clean W(110), C atom (in CO; bonded to O, and to 3 W of the surface) of the adsorbed product of the step Ni(CO)4 → Ni(CO)3* + CO*, areal coverage of 0.88 per square nanometer by PBEsol ΔSCF on r²SCAN+rVV10 geometries (remark: its lab check passed, but had no case like this; the product may have lower forms) → binding energy of the C 1s photoemission line (zero at the Fermi level, calibrated using one measured line) 285.02 eV
4H-SiC(0001), with one OH on each top Si atom, ordered monolayer of the silanetriol C12H12O3Si (O-H* + R-Si(OH)3 → O-Si(OH)2R* + H2O, R = biphenyl-4-yl), Γ = 4.88 molecules nm⁻², 2/cell by BEEF-vdW on rev-vdW-DF2 geometries (remark: this kind of calculation missed its lab check; on the hexagonally stacked one of this polytype's two terraces; such changes were mostly too negative; the silanes aren't cross-linked; the uncoated slab has two close forms, which differ in work function; a packing that reacted further is lower, so the layer may not last) → work function change upon coating (vacuum level shift, no band bending) -0.58 eV
I adsorbed on clean Rh(100), coverage 10.5 nm⁻², reaction 1/2 I2(g) → I(surface), 1.15 nm^2 surface supercell by RPBE//r²SCAN+rVV10 (remark: r2SCAN+rVV10 missed its lab check; a rebuilt layer, which a real surface needn't reach; r2SCAN+rVV10's magnetism here may be an artefact) → mean reaction energy between zero coverage and this coverage -0.94 eV, mean reaction energy between 7.0 nm⁻² and this coverage -0.16 eV
vapor-phase abstraction reaction of Ti(CH3)Cl3 with hydrogen atoms producing Ti(CH2)Cl3 and H2 by ωB97M-V//ωB97X-D3(BJ) (remark: this method missed its lab check on activation energies) → doublet TS enthalpy relative to isolated reactants (T = 298 K) 30.9 kJ/mol
Ru(10-10) with 1.1 F per nm² on its terrace, etch step *RuF4 + *F → RuF5(g) (the Ru is an adatom, and takes F from the terrace), 0.92 nm² cell by r²SCAN+rVV10 (remark: its electronic state is in doubt; other bonds change too; r2SCAN+rVV10's magnetism here may be an artefact) → Bader charge of the reacting F atom in the activated complex -0.62 e
gaseous MoCpH(CO)3, name: tricarbonyl(cyclopentadienyl)hydridomolybdenum by binary-encounter-Bethe (BEB) theory on G0W0 levels//ωB97X-D3(BJ) (remark: not checked against measurements) → 50 eV total electron ionisation (EI) cross-section 25.0 Å², 70 eV total electron ionisation (EI) cross-section 26.8 Å², 100 eV total electron ionisation (EI) cross-section 26.4 Å², 200 eV total electron ionisation (EI) cross-section 21.5 Å², 500 eV total electron ionisation (EI) cross-section 12.9 Å², 1000 eV total electron ionisation (EI) cross-section 7.88 Å²
ruthenium aluminide [Pm-3m], randomly placed Ta atoms on Al sites, 6% of Al sites, equivalent to 2.8 per 100 total lattice sites, no thermal vibrations, isotropic average by r²SCAN + Kubo-Greenwood on PBEsol geometries → electrical resistivity in the T → 0 limit 11.2 μΩ-cm, ratio of residual resistivity ρ0 to defect content 4.0 μΩ cm per % of sites
amorphous In2O3, O atom (bonded to 4 In; 3.11 Å from the defect) at an O vacancy holding one H (charge +1; as H on metal; the missing O was bonded to 4 In; nearest metals In at 2.3 Å, In at 2.4 Å, In at 2.5 Å, In at 2.6 Å and In at 3.5 Å) by HSE06 on r²SCAN geometries (remark: such values missed their lab check; a learned potential made the glass) → electric quadrupole coupling constant C_Q of the O-17 nucleus 1.55 MHz
hydroxylated α-Al2O3(0001) slab carrying 15.3 bridging OH groups per square nanometer of surface, I atom (bonded to Al; accepting 2 H bonds from O; one of 3 alike) of intact adsorbed AlI3, areal coverage of 0.73 per square nanometer by PBEsol ΔSCF on r²SCAN+rVV10 geometries (remark: its lab check passed, but had no case like this) → EB(I 3d5/2) (adsorbate-free surface E_vac = 0, calibrated to one experimental line) 622.86 eV
silicon [Fd-3m], cleavage through a sheet of Ge on Si sites in the (111) plane, Γ_Ge = 3.9 nm⁻² (1 per 2 primitive 2D cells), cell charge q = 0, cleaved between atomic planes spaced by 2.36 Å by r²SCAN+rVV10 on r²SCAN geometries (remark: not checked against measurements) → change in unrelaxed cleavage energy per Ge atom with respect to the pristine crystal -0.15 eV, critical stress σc for rigid cleavage, estimated at the r²SCAN peak-stress opening 22.1 GPa, relative change in maximum cleavage stress with respect to the pristine crystal, estimated at the separation where the r²SCAN traction peaks -2.9 %
a-GaZnO (Ga:Zn = 1:5), Ga atom (bonded to 4 O; 3.30 Å from the defect) at interstitial H (charge -1; as H on metal; nearest metals Zn at 1.6 Å, Zn at 1.7 Å, Zn at 2.8 Å, Zn at 3.1 Å and Zn at 3.2 Å) by LAK on r²SCAN geometries (remark: such values missed their lab check; a learned potential made the glass; usually not the lowest form at this charge; includes a lasting rearrangement of the glass) → gallium-71 quadrupolar coupling C_Q 12.4 MHz
clean Al(111), ordered monolayer of the thiol C8H18S (R-SH → RS* + ½ H2, R = octyl), Γ = 3.63 molecules nm⁻², 1/cell by BEEF-vdW on rev-vdW-DF2 geometries (remark: not checked against measurements) → work function of the bare surface 4.29 eV